{"formula": "Al(CH3)3 on the (110) surface of molybdenum precovered with 6.2 oxygen atoms per nm²", "case": "supercell area of 1.12 nm²", "xc": "rev-vdW-DF2", "remark": "an adsorbed state may be short-lived", "shortest bond from adsorbate Al to surface Mo [Å]": 2.74, "shortest bond from adsorbate C to surface Mo [Å]": 2.40, "longest Al-C bond length within the adsorbate [Å]": 2.26, "Al-H bond length within the adsorbate [Å]": 2.00}